According to DFT-r2SCAN, a Ga atom (neighbours O at 1.87, 1.89, 2.01 and 2.04 Å; H at 1.65 Å; nearest metal Ga at 2.79 Å; 1.65 Å from the defect) at an O vacancy holding one H (charge +1; as H on metal; the missing O was bonded to 3 Ga; nearest metals Ga at 1.8 Å, Ga at 2.0 Å, Ga at 2.9 Å, Ga at 3.0 Å and Ga at 3.4 Å) in Ga₂O₃ in the amorphous phase (remark: not checked against measurements; a learned potential made the glass; without the cell's charged background, about 0.2 eV higher per unit of positive charge; with the core hole its sign may differ) has an initial-state Ga 1s core-level binding energy shift relative to the Ga average in the defect-free film of 0.21 eV and a Ga 1s binding energy shift without final-state effects, relative to the same atom in the absence of the defect of 0.33 eV.
According to DFT-r2SCAN, a Ga atom (bonded to 4 O; 3.44 Å from the defect) at an O vacancy holding one H (charge -1; as H on metal; the missing O was bonded to 2 In and 2 Zn; nearest metals Zn at 1.9 Å, In at 2.0 Å, In at 2.5 Å, Zn at 2.8 Å and In at 3.5 Å) in amorphous phase of InGaZnO₄ (270 K/ps quench) (remark: not checked against measurements; a learned potential made the glass; metals trap two of the electrons, and in HSE06 such forms are almost never as stable as charge +1; includes a lasting rearrangement of the glass; without the cell's charged background, about 0.2 eV higher per unit of positive charge; with the core hole its sign may differ) has an initial-state Ga 1s core-level binding energy shift relative to the Ga average in the defect-free film of -0.58 eV and a Ga 1s binding energy shift without final-state effects, relative to the same atom in the absence of the defect of -0.10 eV.
According to DFT-r2SCAN, a Ga atom (bonded to 4 O; 3.74 Å from the defect) at an O vacancy (charge +2; the missing O was bonded to 1 Ga and 3 Zn; nearest metals Zn at 2.1 Å, Zn at 2.2 Å, Zn at 2.3 Å, Ga at 2.4 Å and Zn at 3.5 Å) in gallium zinc oxide (amorphous, 1 Ga per 5 Zn) (remark: not checked against measurements; a learned potential made the glass; includes a lasting rearrangement of the glass; without the cell's charged background, about 0.2 eV higher per unit of positive charge; with the core hole its sign may differ) has an initial-state Ga 1s core-level binding energy shift relative to the Ga average in the defect-free film of 0.38 eV and a Ga 1s binding energy shift without final-state effects, relative to the same atom in the absence of the defect of 0.05 eV.
According to DFT-r2SCAN, a Ga atom (bonded to 5 O; 3.56 Å from the defect) at an O vacancy (charge +2; the missing O was bonded to 1 In and 2 Ga; nearest metals In at 2.1 Å, Ga at 2.3 Å, Ga at 2.5 Å, Ga at 2.6 Å and Ga at 3.5 Å) in amorphous multicomponent oxide with In, Ga and Zn cations in a mole ratio of 2:3:1 (remark: not checked against measurements; a learned potential made the glass; without the cell's charged background, about 0.2 eV higher per unit of positive charge; with the core hole its sign may differ) has an initial-state Ga 1s core-level binding energy shift relative to the Ga average in the defect-free film of -0.37 eV and a Ga 1s binding energy shift without final-state effects, relative to the same atom in the absence of the defect of 0.15 eV.
According to DFT-r2SCAN, a Ga atom (bonded to 6 O; 3.63 Å from the defect) at an O vacancy (charge 0; the missing O was bonded to 1 In and 3 Ga; nearest metals Ga at 1.3 Å, In at 2.2 Å, Ga at 2.4 Å, Ga at 3.0 Å and In at 3.5 Å) in amorphous In-Ga oxide (In:Ga = 1:5) (remark: not checked against measurements; a learned potential made the glass; with the core hole its sign may differ) has an initial-state Ga 1s core-level binding energy shift relative to the Ga average in the defect-free film of -0.61 eV and a Ga 1s binding energy shift without final-state effects, relative to the same atom in the absence of the defect of -0.21 eV.
According to DFT-r2SCAN, a Ga atom (bonded to 4 O; 3.04 Å from the defect) at an O vacancy (charge 0; the missing O was bonded to 2 In and 1 Ga; nearest metals In at 1.8 Å, In at 2.3 Å, Ga at 3.0 Å, Ga at 3.1 Å and Ga at 3.3 Å) in amorphous In-Ga oxide (In:Ga = 1:1) (remark: not checked against measurements; a learned potential made the glass; with the core hole its sign may differ) has an initial-state Ga 1s core-level binding energy shift relative to the Ga average in the defect-free film of 0.06 eV and a Ga 1s binding energy shift without final-state effects, relative to the same atom in the absence of the defect of -0.05 eV.
According to DFT-r2SCAN, a Ga atom (bonded to 4 O; 3.65 Å from the defect) at an O vacancy (charge 0; the missing O was bonded to 3 In; nearest metals In at 1.5 Å, In at 2.1 Å, In at 2.5 Å, Zn at 2.8 Å and Zn at 3.3 Å) in amorphous multicomponent oxide with In, Ga and Zn cations in a mole ratio of 4:2:3 (remark: not checked against measurements; a learned potential made the glass; with the core hole its sign may differ) has an initial-state Ga 1s core-level binding energy shift relative to the Ga average in the defect-free film of 0.18 eV and a Ga 1s binding energy shift without final-state effects, relative to the same atom in the absence of the defect of 0.07 eV.
According to DFT-r2SCAN, a Ga atom (neighbours O at 1.82, 1.84 and 1.94 Å; H at 1.56 Å; nearest metal In at 3.05 Å; 1.56 Å from the defect) at interstitial H (charge -1; as H on metal; nearest metals Ga at 1.6 Å, Ga at 2.1 Å, Ga at 3.1 Å, In at 3.2 Å and In at 3.2 Å) in amorphous multicomponent oxide with In, Ga and Zn cations in a mole ratio of 3:1:1 (remark: not checked against measurements; a learned potential made the glass; usually not the lowest form at this charge; without the cell's charged background, about 0.2 eV higher per unit of positive charge; with the core hole its sign may differ) has an initial-state Ga 1s core-level binding energy shift relative to the Ga average in the defect-free film of -0.51 eV and a Ga 1s binding energy shift without final-state effects, relative to the same atom in the absence of the defect of -0.76 eV.
According to DFT-r2SCAN, a Ga atom (bonded to 4 O; 2.80 Å from the defect) at interstitial H (charge -1; as a hydroxyl; nearest metals Ga at 2.4 Å, Ga at 2.5 Å, In at 2.7 Å, Ga at 2.8 Å and In at 3.0 Å) in indium gallium oxide (amorphous, 3 In per 1 Ga) (remark: not checked against measurements; a learned potential made the glass; it may ionize in a larger cell; metals trap two of the electrons, and in HSE06 such forms are almost never as stable as charge +1; includes a lasting rearrangement of the glass; without the cell's charged background, about 0.2 eV higher per unit of positive charge; with the core hole its sign may differ) has an initial-state Ga 1s core-level binding energy shift relative to the Ga average in the defect-free film of -0.25 eV and a Ga 1s binding energy shift without final-state effects, relative to the same atom in the absence of the defect of -0.30 eV.
At the DFT-r2SCAN level, a Ga atom (bonded to 4 O; 3.03 Å from the defect) at interstitial H (charge -1; as H on metal; nearest metals Ga at 1.6 Å, Ga at 2.4 Å, Ga at 2.9 Å, Ga at 3.0 Å and Zn at 3.1 Å) in gallium zinc oxide (amorphous, 5 Ga per 1 Zn) (remark: not checked against measurements; a learned potential made the glass; usually not the lowest form at this charge; without the cell's charged background, about 0.2 eV higher per unit of positive charge; with the core hole its sign may differ) shows an initial-state Ga 1s core-level binding energy shift relative to the Ga average in the defect-free film of 0.18 eV and a Ga 1s binding energy shift without final-state effects, relative to the same atom in the absence of the defect of -0.12 eV.
At the DFT-r2SCAN level, a Ga atom (bonded to 4 O; 2.39 Å from the defect) at interstitial H (charge -1; as a hydroxyl; nearest metals Ga at 2.3 Å, Ga at 2.4 Å, Zn at 2.6 Å, Zn at 2.6 Å and Zn at 2.6 Å) in amorphous multicomponent oxide with In, Ga and Zn cations in a mole ratio of 2:1:1 (remark: not checked against measurements; a learned potential made the glass; it may ionize in a larger cell; metals trap two of the electrons, and in HSE06 such forms are almost never as stable as charge +1; without the cell's charged background, about 0.2 eV higher per unit of positive charge; with the core hole its sign may differ) shows an initial-state Ga 1s core-level binding energy shift relative to the Ga average in the defect-free film of 0.20 eV and a Ga 1s binding energy shift without final-state effects, relative to the same atom in the absence of the defect of 0.36 eV.
According to DFT-r2SCAN, a Ga atom (bonded to 4 O; 3.00 Å from the defect) at interstitial H (charge -1; as a hydroxyl; nearest metals Zn at 2.4 Å, Ga at 2.5 Å, Zn at 2.5 Å, Zn at 2.5 Å and Ga at 3.0 Å) in gallium zinc oxide (amorphous, 1 Ga per 2 Zn) (remark: not checked against measurements; a learned potential made the glass; metals trap two of the electrons, and in HSE06 such forms are almost never as stable as charge +1; without the cell's charged background, about 0.2 eV higher per unit of positive charge; with the core hole its sign may differ) has an initial-state Ga 1s core-level binding energy shift relative to the Ga average in the defect-free film of -0.23 eV and a Ga 1s binding energy shift without final-state effects, relative to the same atom in the absence of the defect of -0.14 eV.
At the DFT-r2SCAN level, a Ga atom (bonded to 4 O; 3.56 Å from the defect) at interstitial H (charge -1; as H on metal; nearest metals Zn at 1.7 Å, In at 1.9 Å, Zn at 2.5 Å, In at 2.9 Å and Zn at 3.2 Å) in amorphous multicomponent oxide with In, Ga and Zn cations in a mole ratio of 1:1:4 (remark: not checked against measurements; a learned potential made the glass; usually not the lowest form at this charge; without the cell's charged background, about 0.2 eV higher per unit of positive charge; with the core hole its sign may differ) shows an initial-state Ga 1s core-level binding energy shift relative to the Ga average in the defect-free film of -0.25 eV and a Ga 1s binding energy shift without final-state effects, relative to the same atom in the absence of the defect of 0.03 eV.
At the DFT-r2SCAN level, a Ga atom (bonded to 4 O; 3.65 Å from the defect) at an O vacancy (charge +2; the missing O was bonded to 2 In and 1 Zn; nearest metals Zn at 2.1 Å, In at 2.4 Å, In at 2.4 Å, Zn at 3.0 Å and In at 3.3 Å) in amorphous multicomponent oxide with In, Ga and Zn cations in a mole ratio of 5:1:6 (remark: not checked against measurements; a learned potential made the glass; includes a lasting rearrangement of the glass; without the cell's charged background, about 0.2 eV higher per unit of positive charge; with the core hole its sign may differ) shows an initial-state Ga 1s core-level binding energy shift relative to the Ga average in the defect-free film of 0.09 eV and a Ga 1s binding energy shift without final-state effects, relative to the same atom in the absence of the defect of 0.26 eV.
According to DFT-r2SCAN, a Ga atom (bonded to 4 O; 3.39 Å from the defect) at interstitial H (charge -1; as H on metal; nearest metals Zn at 1.6 Å, Ga at 1.8 Å, Ga at 2.7 Å, Ga at 3.4 Å and Ga at 3.4 Å) in amorphous multicomponent oxide with In, Ga and Zn cations in a mole ratio of 1:4:1 (remark: not checked against measurements; a learned potential made the glass; usually not the lowest form at this charge; without the cell's charged background, about 0.2 eV higher per unit of positive charge; with the core hole its sign may differ) has an initial-state Ga 1s core-level binding energy shift relative to the Ga average in the defect-free film of -0.05 eV and a Ga 1s binding energy shift without final-state effects, relative to the same atom in the absence of the defect of -0.07 eV.
At the DFT-r2SCAN level, a Ga atom (bonded to 4 O; 3.72 Å from the defect) at interstitial H (charge -1; as H on metal; nearest metals Zn at 1.7 Å, Zn at 1.7 Å, Ga at 2.8 Å, Ga at 3.0 Å and Ga at 3.4 Å) in amorphous In-Ga-Zn oxide (In:Ga:Zn = 1:3:2) (remark: not checked against measurements; a learned potential made the glass; usually not the lowest form at this charge; without the cell's charged background, about 0.2 eV higher per unit of positive charge; with the core hole its sign may differ) shows an initial-state Ga 1s core-level binding energy shift relative to the Ga average in the defect-free film of -0.06 eV and a Ga 1s binding energy shift without final-state effects, relative to the same atom in the absence of the defect of 0.04 eV.